Calculated properties

Crystal & Symmetry & Case & Method & Remark & Result \\
\hline
CaSeO3 & P21/c & Sb substituting for Se, 1 in 8 & LDA & - & net spin magnetic moment per cell 1 μ_B; largest atomic spin magnetic moment 0.220 μ_B \\
NbHfAlO$_6$ & P4$_2$nm, No. 102 & neutral point defect Nb$_\text{Hf}$, 36-site supercell & HLE17 & - & net spin magnetic moment per cell 0.995 μ_B; largest atomic spin magnetic moment 0.488 μ_B \\
TeO3 & R-3c & Lu substituting for Te, 12.5% Lu & r2SCAN & - & net spin magnetic moment per cell 3 μ_B; largest atomic spin magnetic moment 0.301 μ_B \\
α-MoO$_3$ & Pnma, No. 62 & point defect Mn$_\text{Mo}$, doped with 12.5% manganese & r2SCAN+rVV10 & - & net spin magnetic moment per cell 1 μ_B; largest atomic spin magnetic moment 0.787 μ_B \\
Mn$_3$Rb$_2$S$_4$ & Ibam, No. 72 & neutral point defect V$_\text{Mn}$ (site 2 of 2), 36-site supercell & PBEsol & not the ground state; doubtful: it relaxed to a cell whose proportions differ from the given one's by over 8% & net spin magnetic moment per cell 53 μ_B; largest atomic spin magnetic moment 4.129 μ_B \\
Ga$_4$InCuSe$_8$ & P$\bar{4}$2m, No. 111 & point defect As$_\text{Se}$ (next to 1 Cu and 2 Ga), 1 of 16 replaced & HSE06 & doubtful & net spin magnetic moment per cell 0.000 μ_B; largest atomic spin magnetic moment 0.000 μ_B \\
LaK$_2$O$_6$At & Fm$\bar{3}$m, No. 225 & point defect Te$_\text{At}$, 1 of 4 replaced & r2SCAN & - & net spin magnetic moment per cell 1 μ_B; largest atomic spin magnetic moment 0.128 μ_B \\
Li$_6$NCl$_3$ & P$\bar{3}$m1, No. 164 & neutral point defect Cl$_\text{N}$, 40-site supercell & WC & doubtful: the moment doesn't fit the electron count, so bands are partly filled on this k-mesh & net spin magnetic moment per cell 1.112 μ_B; largest atomic spin magnetic moment 0.095 μ_B \\
Ga6P5Sb & P3m1 & Sn substituting for Ga (site 2 of 6), 1 in 24 & BEEF-vdW & doubtful & net spin magnetic moment per cell 0.405 μ_B; largest atomic spin magnetic moment 0.039 μ_B \\
ZnN6 & C2 & neutral N vacancy (site 8 of 8), 42-atom cell & PBEsol & - & net spin magnetic moment per cell 1 μ_B; largest atomic spin magnetic moment 0.169 μ_B \\
Zn$_2$Cd$_3$Se$_3$Te$_2$ & P1, No. 1 & point defect In$_\text{Zn}$ (next to 3 Se and 1 Te), 1 of 6 replaced & SCAN+rVV10 & doubtful: the moment doesn't fit the electron count, so bands are partly filled on this k-mesh & net spin magnetic moment per cell 0.834 μ_B; largest atomic spin magnetic moment 0.171 μ_B \\
stishovite (SiO$_2$) & - & point defect Re$_\text{Si}$, 1 of 16 replaced & PBEsol+SOC & doubtful: the moment doesn't fit the electron count, so bands are partly filled on this k-mesh & net spin magnetic moment per cell 0.752 μ_B; largest atomic spin magnetic moment 0.560 μ_B; magnitude of the largest atomic orbital magnetic moment 0.028 μ_B \\
CuMg$_2$TeO$_6$ & P1, No. 1 & neutral point defect V$_\text{O}$ (site 6 of 6), 30-site supercell & PBEsol & - & net spin magnetic moment per cell 2.999 μ_B; largest atomic spin magnetic moment 0.608 μ_B \\
SnCaSr$_2$Te$_4$ & P2/m, No. 10 & point defect Al$_\text{Sn}$, 1 of 4 replaced & HLE17 & - & net spin magnetic moment per cell 1 μ_B; largest atomic spin magnetic moment 0.277 μ_B \\
matlockite-type BaFI & P4/nmm & S substituting for I, 25% S & PBEsol & - & net spin magnetic moment per cell 1 μ_B; largest atomic spin magnetic moment 0.430 μ_B \\
Sb$_2$Se$_2$Te & R3m, No. 160 & point defect Re$_\text{Sb}$ (next to 6 Se), doped with 7.14% rhenium & DD-RSH-CAM & - & net spin magnetic moment per cell 2 μ_B; largest atomic spin magnetic moment 1.968 μ_B \\
columbite TiO$_2$ & - & point defect Cu$_\text{Ti}$, 1 of 8 replaced & mBEEF & - & net spin magnetic moment per cell 1.002 μ_B; largest atomic spin magnetic moment 0.509 μ_B \\
IrAcH$_6$ & R$\bar{3}$m, No. 166 & point defect Ce$_\text{Ac}$, 1 of 4 replaced & OFR2 & - & net spin magnetic moment per cell 1 μ_B; largest atomic spin magnetic moment 0.921 μ_B \\
Al$_4$InN$_5$ & Imm2, No. 44 & neutral point defect V$_\text{Al}$ (site 1 of 2), 50-site supercell & PBEsol & - & net spin magnetic moment per cell 3 μ_B; largest atomic spin magnetic moment 0.477 μ_B \\
chalcopyrite MgSiP$_2$ & I$\bar{4}$2d, No. 122 & point defect Na$_\text{Mg}$, 1 of 16 replaced & r2SCAN50 & doubtful & net spin magnetic moment per cell 1 μ_B \\
wolframite-type TaScO$_4$ & - & point defect Hf$_\text{Ta}$, 1 of 4 replaced & LDA & - & net spin magnetic moment per cell 0.977 μ_B; largest atomic spin magnetic moment 0.114 μ_B \\
Bi$_2$SiO$_5$ & Cmc2$_1$, No. 36 & point defect Ga$_\text{Si}$, 1 of 4 replaced & LDA & - & net spin magnetic moment per cell 0.999 μ_B; largest atomic spin magnetic moment 0.178 μ_B \\
K2HgGeI6 & R3 & Bi substituting for Hg, 1 in 4 & mTASK & - & net spin magnetic moment per cell 1 μ_B; largest atomic spin magnetic moment 0.377 μ_B \\
AuSr$_8$P$_5$ & I$\bar{4}$, No. 82 & neutral point defect V$_\text{Sr}$ (site 1 of 2), 28-site supercell & MS1 & - & net spin magnetic moment per cell 2 μ_B; largest atomic spin magnetic moment 0.244 μ_B \\